DFT results

Compound	Symmetry	Case	Functional	Remark	Result	observed
Ba₂ZnBi₂	Ibam	native Ba interstitial (Baᵢ)	r2SCAN+rVV10 with HSE06 band edges	-	(1+/2+) thermodynamic transition level above the valence band edge 0.47 eV; (1+/2+) thermodynamic transition level below the conduction band edge 0.08 eV; (0/1+) thermodynamic transition level above the valence band edge 0.53 eV; (0/1+) thermodynamic transition level below the conduction band edge 0.02 eV	-
BaTi₂O₅ (barium dititanate)	Pnma	C incorporated on the O sublattice (C_O), multiplicity 4, Wyckoff letter c, fractional position 0.33, 0.25, 0.07	r2SCAN with HSE06 band edges	further charges may be stable	0–0 transition energy for electron capture starting from charge state +4 2.36 eV; Franck–Condon relaxation energy on electron trapping by the +4 charge state 1.36 eV; emission peak energy for radiative electron capture in charge state +4 1.00 eV; luminescence band width at 300 K for capture of an electron by the defect with charge +4 0.68 eV	-
Y6AsP2Te3	C2/m	(131) surface, ending in 3 Y over AsP2Te3	r2SCAN+rVV10	-	perpendicular relaxation of the outermost yttrium atoms away from the slab's central plane -0.23 Å	-
NbCl₄ (niobium tetrachloride)	C2/m	(201̄) face, 3 Cl termination above Cl, from the bulk band edges	HSE06 hybrid DFT	-	E_vac − E_CBM 5.19 eV	-
LaNiBN	P4/nmm	neutral vacant Ni site (Va_Ni), at the Ni-rich extreme	r2SCAN meta-GGA	-	unrelaxed formation energy E_f 2.11 eV; variation of the total magnetic moment 0.0 μB	-
columbite cobalt niobate	-	(010) face, 6 O termination above Co	r2SCAN+U	-	m_loc of the uppermost Co sites 2.52 μB	-
ZnCr₂SnO₆	R3	(112̄0) face, O termination above O, O and ZnCr₂Sn, from the bulk band edges	r2SCAN+U	-	ionisation energy 6.75 eV	-
y-yttrium disilicate	-	Al incorporated on the Si sublattice (Al_Si), 2e site (0.15, 0.25, 0.57)	HSE06 hybrid DFT	further charges may be stable	(1−/0) thermodynamic transition level above the valence band edge 0.98 eV; (1−/0) thermodynamic transition level below the conduction band edge 6.09 eV	-
Mg₃CdTe₄	P4̄3m	native Te interstitial (Teᵢ), under the most favorable growth conditions for the defect	r2SCAN+rVV10 with HSE06 band edges	-	E_form (E_F at midgap) 1.77 eV	-
InSbSe	Pm	Cl incorporated on the Se sublattice (Cl_Se), Wyckoff site 1b, x = 0.08, y = 0.5, z = 0.81	r2SCAN+rVV10 with HSE06 band edges	-	ZPL for capture of a valence-band hole (initial charge state -1) 0.78 eV; lattice reorganization energy λ (h⁺ capture, initial q = -1) 0.48 eV; average vibrational quantum for hole capture by a center of charge -1 11 meV; lower bound on the HR factor for hole capture at charge -1 43.1; classical NMP hole-capture barrier (initial charge state -1) 0.04 eV	-
CuScOSe	P4/nmm	(001) face, half a layer of Cu termination above Se	r2SCAN meta-GGA	-	energy of the lowest unoccupied surface state below the CBM 0.79 eV; mean tensile surface stress (τ_11 + τ_22)/2 -3.3 N/m	-
CsNaTiO₃	Cmcm	Mg incorporated on the Na sublattice (Mg_Na)	r2SCAN with HSE06 band edges	further charges may be stable	(0/1+) thermodynamic transition level above the valence band edge 4.18 eV; (0/1+) thermodynamic transition level below the conduction band edge 0.98 eV	-
manganese metasilicate clinopyroxene	-	(100) face, half a layer of Mn termination above 2 O, from the bulk band edges	HSE06 hybrid DFT	-	E_vac − E_CBM 0.24 eV	-
Co₂P₂O₇ (cobalt pyrophosphate)	P1̄	(001) face, 2 O termination above Co, from the bulk band edges	HSE06 hybrid DFT	-	E_vac − E_CBM 3.08 eV	-
Ca3In2As4	Pnnm	-	r2SCAN+rVV10	-	energy above the ground-state hull 0.0 meV/atom; cohesive energy per atom 3.73 eV per atom; mass per unit volume 4.70 g/cm3	Ca3In2As4 (orthorhombic): density 4.69 g/cm³ (calculated from X-ray cell)
Ba₂ZnSb₂	Ibam	(110) face, Ba termination above Sb	r2SCAN+rVV10	-	perpendicular relaxation of the outermost barium atoms away from the slab's central plane -0.19 Å	-
monoclinic Gd₂MoO₆	-	-	r2SCAN meta-GGA	-	atomic volume 13.2 Å³/atom	-
kesterite Ag₂ZnSiSe₄	-	Ag-on-Zn antisite (Ag_Zn), under the most favorable growth conditions for the defect	r2SCAN with HSE06 band edges	-	defect formation energy of the 0 charge state for E_F at the valence band edge 0.79 eV; defect formation energy of the -1 charge state for E_F at the valence band edge 1.13 eV	-
C₂H₆O₂	P2₁2₁2₁	vacant H site (Va_H), 4a position, fractional coordinates 0.12, 0.12, 0.32, equilibrated with the crystal's decomposition phases	r2SCAN+rVV10 with HSE06 band edges	-	E_form (E_F at midgap) 1.57 eV	-
C₁₃H₂₀N₂O (prilocaine)	P1̄	F incorporated on the O sublattice (F_O)	HSE06 hybrid DFT	-	(0/1+) thermodynamic transition level above the valence band edge 1.90 eV; (0/1+) thermodynamic transition level below the conduction band edge 3.38 eV; (1−/0) thermodynamic transition level above the valence band edge 3.57 eV; (1−/0) thermodynamic transition level below the conduction band edge 1.71 eV	-
TlF	Pbcm	(100) surface, ending in Tl over F	r2SCAN+rVV10	-	cleavage energy 22.1 meV/Å²; mean tensile surface stress (τ_11 + τ_22)/2 0.0 N/m	-
BeP₂ (beryllium diphosphide)	C2/c	neutral vacant P site (Va_P), at (0.17, 0.06, 0.92), Wyckoff 8f, μ_P at the P-rich limit	r2SCAN meta-GGA	-	unrelaxed formation energy E_f 3.11 eV; variation of the total magnetic moment 1 μB	-
K₃Ho(PO₄)₂	P2₁/m	(101̄) face, 3 O termination above K	r2SCAN meta-GGA	-	γ_surf 0.46 J m-2	-
Sc₂Fe₃Al	P6₃/mmc	(101̄1) face, Al termination above ScFe	r2SCAN meta-GGA	-	vacuum work function 3.45 eV	-